{"formula": "the aqueous cleavage of the Ge-Si bond of GeH(OH)2-SiH3 (a cluster model of SiGe) by NH2O⁻", "case": "3 further explicit waters, etchant at 1 mol/L, associative path", "xc": "ωB97M-V/C-PCM//B3LYP-D4", "remark": "this method missed its lab check; the change with temperature is unreliable; ωB97M-V's barriers for Ge and SiGe are far above those from measured etch rates", "lg(k/s⁻¹) per bond from Eyring theory at 80 °C and c(etchant) = 1 mol/L": 0.9}
{"formula": "aqueous-phase scission of the silicon–oxygen bond in Si(OSiH3)(OH)F-OSiH3 (a molecular model for SiO2) by the H2F3⁻ ion", "case": "plus 3 explicit H2O, etchant conc. 1 M, proceeding associatively", "xc": "PBE0-D3(BJ)/SMD//B3LYP-D4", "remark": "this method missed its lab check; the change with temperature is unreliable", "lg(k/s⁻¹) per bond from Eyring theory at 80 °C and c(etchant) = 1 mol/L": 4.5}
{"formula": "H3O⁺-mediated Al–O bond hydrolysis in AlCl2(H2O)–OAl(OH)2(H2O) (Al2O3 cluster model) in aqueous solution", "case": "microsolvated by 3 additional H2O, c(etchant) = 1 mol/L, bond hydrolysis", "xc": "PBE0-D3(BJ)/SMD//B3LYP-D4", "remark": "this method missed its lab check; the change with temperature is unreliable; the metal has fewer neighbors than in many solids, so may react far more easily than its film; the metal may hold too few waters; ωB97M-V's barriers on metals are below measured ones; forms with a further bridge, which can be much lower, were left out", "lg(k/s⁻¹) per bond from Eyring theory at 80 °C and c(etchant) = 1 mol/L": 8.5, "lg(k/s⁻¹) per bond from Eyring theory at 160 °C and c(etchant) = 1 mol/L": 9.5}
{"formula": "aqueous-phase hydrolysis of the Si-O linkage by water in the Si(OH)2F-OSi(OH)3 cluster representing SiO2", "case": "in neat water with 6 additional explicit waters, associative route", "xc": "LC-ωPBE-D3(BJ)/SMD//B3LYP-D4", "remark": "this method missed its lab check; the change with temperature is unreliable", "log10 of the reaction rate per bond in 1/s from the Eyring equation for pure water at 80 °C": 5.0, "log10 of the reaction rate per bond in 1/s from the Eyring equation for pure water at 160 °C": 4.3}
{"formula": "aqueous cleavage of the Sn-O bond of Sn(OH)3-OIn(OH)2(H2O) (a cluster model of an oxide of In, Ga, Zn or Sn, such as IGZO or ITO) by water", "case": "model with 3 extra explicit waters, bond hydrolysis in pure water", "xc": "ωB97M-V/C-PCM//B3LYP-D4", "remark": "this method missed its lab check; the change with temperature is unreliable; the metal has fewer neighbors than in many solids, so may react far more easily than its film; the metal may hold too few waters; ωB97M-V's barriers on metals are below measured ones; forms with a further bridge, which can be much lower, were left out", "log10 of the reaction rate per bond in 1/s from the Eyring equation for pure water at 80 °C": 6.8, "log10 of the reaction rate per bond in 1/s from the Eyring equation for pure water at 160 °C": 8.2}
{"formula": "the aqueous cleavage of the Si-P bond of Si(OH)3-PH2 (a cluster model of phosphorus-doped silicon) by HF", "case": "3 further explicit waters, etchant at 1 mol/L, associative path", "xc": "PBE0-D3(BJ)/SMD//B3LYP-D4", "remark": "this method missed its lab check; the change with temperature is unreliable", "lg(k/s⁻¹) per bond from Eyring theory at 80 °C and c(etchant) = 1 mol/L": 2.2}
{"formula": "Si cluster model SiH(SiH3)F-H undergoing Si-H oxidation by peroxyacetic acid in water", "case": "1 M etchant, +3 explicit H2O, multi-step oxidation", "xc": "r2SCAN-D4/SMD//B3LYP-D4", "remark": "this method missed its lab check; the change with temperature is unreliable", "lg(k/s⁻¹) per bond from Eyring theory at 80 °C and c(etchant) = 1 mol/L": 5.8}
{"formula": "reaction in which H2O2 oxidizes the Si-Si bond of the silicon model cluster SiH2(SiH3)-SiH3 in water", "case": "1 explicit waters beyond the reactants, c(etchant) = 1 mol/L, multistep oxidation", "xc": "LC-ωPBE-D3(BJ)/SMD//B3LYP-D4", "remark": "this method missed its lab check; the change with temperature is unreliable", "lg(k/s⁻¹) per bond from Eyring theory at 80 °C and c(etchant) = 1 mol/L": -10.9}
{"formula": "breaking of the Sc-O bond of Sc(OH)2(H2O)-OSi(OH)3 by water in aqueous solution (a model cluster for scandium silicate)", "case": "model with 3 extra explicit waters, bond hydrolysis in pure water", "xc": "ωB97M-V/C-PCM//B3LYP-D4", "remark": "this method missed its lab check; the change with temperature is unreliable; the metal has fewer neighbors than in many solids, so may react far more easily than its film; the metal may hold too few waters; ωB97M-V's barriers on metals are below measured ones; forms with a further bridge, which can be much lower, were left out", "log10 of the reaction rate per bond in 1/s from the Eyring equation for pure water at 80 °C": 4.4, "log10 of the reaction rate per bond in 1/s from the Eyring equation for pure water at 160 °C": 5.6}
{"formula": "H3O⁺-mediated Ga–O bond hydrolysis in Ga(OH)2(H2O)–OGa(OH)2(H2O) (Ga2O3 cluster model) in aqueous solution", "case": "microsolvated by 3 additional H2O, c(etchant) = 1 mol/L, bond hydrolysis", "xc": "r2SCAN-D4/SMD//B3LYP-D4", "remark": "this method missed its lab check; the change with temperature is unreliable; the metal has fewer neighbors than in many solids, so may react far more easily than its film; the metal may hold too few waters; ωB97M-V's barriers on metals are below measured ones; forms with a further bridge, which can be much lower, were left out", "lg(k/s⁻¹) per bond from Eyring theory at 160 °C and c(etchant) = 1 mol/L": 8.1}
{"formula": "the aqueous cleavage of the Zr-O bond of ZrF3-OZr(OH)3 (a cluster model of ZrO2) by HF2⁻", "case": "3 further explicit waters, etchant at 1 mol/L, a path on which the metal first binds the new group", "xc": "ωB97M-V/C-PCM//B3LYP-D4", "remark": "this method missed its lab check; the change with temperature is unreliable; the metal has fewer neighbors than in many solids, so may react far more easily than its film; the metal may hold too few waters; ωB97M-V's barriers on metals are below measured ones; forms with a further bridge, which can be much lower, were left out", "lg(k/s⁻¹) per bond from Eyring theory at 80 °C and c(etchant) = 1 mol/L": 5.9}
{"formula": "aqueous-phase hydrolysis of the Ge-Si linkage by water in the Ge(SiH3)(OH)2-SiH3 cluster representing SiGe", "case": "in neat water with 4 additional explicit waters, associative route", "xc": "ωB97M-V/C-PCM//B3LYP-D4", "remark": "this method missed its lab check; the change with temperature is unreliable; ωB97M-V's barriers for Ge and SiGe are far above those from measured etch rates", "log10 of the reaction rate per bond in 1/s from the Eyring equation for pure water at 80 °C": -12.9, "log10 of the reaction rate per bond in 1/s from the Eyring equation for pure water at 160 °C": -10.0}
{"formula": "aqueous Si–H oxidation of SiH3-H with ClO⁻ as the oxidizing agent", "case": "1 M etchant, +3 explicit H2O, multi-step oxidation", "xc": "PBE0-D3(BJ)/SMD//B3LYP-D4", "remark": "this method missed its lab check; the change with temperature is unreliable; only the oxidant's O transfer was searched, and its Cl transfer may be much faster", "lg(k/s⁻¹) per bond from Eyring theory at 80 °C and c(etchant) = 1 mol/L": 0.6}
{"formula": "the aqueous cleavage of the Ge-Si bond of Ge(SiH3)(OH)F-SiH3 (a cluster model of SiGe) by HF", "case": "3 further explicit waters, etchant at 1 mol/L, associative path", "xc": "r2SCAN-D4/SMD//B3LYP-D4", "remark": "this method missed its lab check; the change with temperature is unreliable; ωB97M-V's barriers for Ge and SiGe are far above those from measured etch rates", "lg(k/s⁻¹) per bond from Eyring theory at 80 °C and c(etchant) = 1 mol/L": -11.0}
{"formula": "Si–N bond-breaking reaction of Si(NHSiH3)2(NH2)-NHSiH3 (a cluster representing silicon nitride) with HF and H3PO4 in water", "case": "with 3 extra water molecules treated explicitly, 1 mol L⁻¹ preassembled etchant, via an associative pathway", "xc": "PBE0-D3(BJ)/SMD//B3LYP-D4", "remark": "this method missed its lab check; the change with temperature is unreliable; ωB97M-V's Si-N barriers are far below those from measured etch rates", "log₁₀(k_TST/s⁻¹) per bond (80 °C, [preassociated etchant] = 1 M)": 6.7, "log₁₀(k_TST/s⁻¹) per bond (160 °C, [preassociated etchant] = 1 M)": 6.7}
{"formula": "aqueous oxidation of the Si-C bond in Si(OH)F2-CH2SiH3, a cluster model of SiC or SiCO, by the HO2⁻ anion", "case": "1 M etchant, +3 explicit H2O, multi-step oxidation", "xc": "PBE0-D3(BJ)/SMD//B3LYP-D4", "remark": "this method missed its lab check; the change with temperature is unreliable; B3LYP-D4 and ωB97M-V disagree, so the saddle may be misplaced", "lg(k/s⁻¹) per bond from Eyring theory at 80 °C and c(etchant) = 1 mol/L": -1.7}
{"formula": "aqueous cleavage of the Si-O bond of Si(OH)3-OSO2OH (a cluster model of SiO2 in sulfuric acid) by OH⁻ with N(CH3)4⁺", "case": "with 3 extra water molecules treated explicitly, 1 mol L⁻¹ preassembled etchant, via an associative pathway", "xc": "PBE0-D3(BJ)/SMD//B3LYP-D4", "remark": "this method missed its lab check; the change with temperature is unreliable; rough, as its top isn't a saddle", "log₁₀(k_TST/s⁻¹) per bond (80 °C, [preassociated etchant] = 1 M)": 6.1}
{"formula": "the aqueous oxidation of the Ge-Ge bond of GeH3-GeH3 (a cluster model of germanium) by H2SO5", "case": "3 further explicit waters, etchant at 1 mol/L, its parts already together, one-step oxidation", "xc": "LC-ωPBE-D3(BJ)/SMD//B3LYP-D4", "remark": "this method missed its lab check; the change with temperature is unreliable; B3LYP-D4 and ωB97M-V disagree, so the saddle may be misplaced; ωB97M-V's barriers for Ge and SiGe are far above those from measured etch rates", "log₁₀(k_TST/s⁻¹) per bond (80 °C, [preassociated etchant] = 1 M)": -14.2, "log₁₀(k_TST/s⁻¹) per bond (130 °C, [preassociated etchant] = 1 M)": -11.8}
{"formula": "aqueous cleavage of the Si-N bond of Si(OSiH3)2(NH2)-NHSiH3 (a cluster model of silicon oxynitride) by HO2⁻ (keeping its O-O bond)", "case": "plus 3 explicit H2O, etchant conc. 1 M, proceeding associatively", "xc": "LC-ωPBE-D3(BJ)/SMD//B3LYP-D4", "remark": "this method missed its lab check; the change with temperature is unreliable; probably overstates the barrier, as another protonated group would leave first; ωB97M-V's Si-N barriers are far below those from measured etch rates", "lg(k/s⁻¹) per bond from Eyring theory at 80 °C and c(etchant) = 1 mol/L": 4.6}
{"formula": "the aqueous oxidation of the Si-Ge bond of SiH3-GeH3 (a cluster model of SiGe) by peracetic acid with HF", "case": "3 further explicit waters, etchant at 1 mol/L, its parts already together, one-step oxidation", "xc": "PBE0-D3(BJ)/SMD//B3LYP-D4", "remark": "this method missed its lab check; the change with temperature is unreliable; ωB97M-V's barriers for Ge and SiGe are far above those from measured etch rates", "log₁₀(k_TST/s⁻¹) per bond (80 °C, [preassociated etchant] = 1 M)": -3.8}
{"formula": "oxidative attack of HO2⁻ on the Si-C bond of Si(OH)2F-CH3 (a low-k organosilicate cluster model) in aqueous solution", "case": "1 M etchant, +3 explicit H2O, multi-step oxidation", "xc": "LC-ωPBE-D3(BJ)/SMD//B3LYP-D4", "remark": "this method missed its lab check; the change with temperature is unreliable", "lg(k/s⁻¹) per bond from Eyring theory at 80 °C and c(etchant) = 1 mol/L": -10.7}
{"formula": "the aqueous cleavage of the Al-N bond of Al(OH)2(H2O)-NHAl(OH)2(H2O) (a cluster model of AlN) by H2O2 (keeping its O-O bond)", "case": "3 further explicit waters, etchant at 1 mol/L, a path on which the metal first binds the new group", "xc": "DLPNO-CCSD(T)/CBS//B3LYP-D4 plus ωB97M-V/SMD solvation", "remark": "this method missed its lab check; the metal has fewer neighbors than in many solids, so may react far more easily than its film; the metal may hold too few waters; ωB97M-V's barriers on metals are below measured ones; forms with a further bridge, which can be much lower, were left out", "lg(k/s⁻¹) per bond from Eyring theory at 25 °C and c(etchant) = 1 mol/L": 0.9}
{"formula": "OH⁻-mediated scission of the Si–O bond of the SiGe cluster model SiH(GeH3)2-OH in water", "case": "plus 3 explicit H2O, etchant conc. 1 M, proceeding associatively", "xc": "r2SCAN-D4/SMD//B3LYP-D4", "remark": "this method missed its lab check; the change with temperature is unreliable", "lg(k/s⁻¹) per bond from Eyring theory at 80 °C and c(etchant) = 1 mol/L": 4.1}
{"formula": "the aqueous cleavage of the Si-N bond of Si(OH)3-NHSiH3 (a cluster model of silicon nitride) by H3PO4", "case": "6 further explicit waters, etchant at 1 mol/L, associative path", "xc": "r2SCAN-D4/SMD//B3LYP-D4", "remark": "this method missed its lab check; the change with temperature is unreliable; ωB97M-V's Si-N barriers are far below those from measured etch rates", "lg(k/s⁻¹) per bond from Eyring theory at 80 °C and c(etchant) = 1 mol/L": 6.2, "lg(k/s⁻¹) per bond from Eyring theory at 160 °C and c(etchant) = 1 mol/L": 5.4}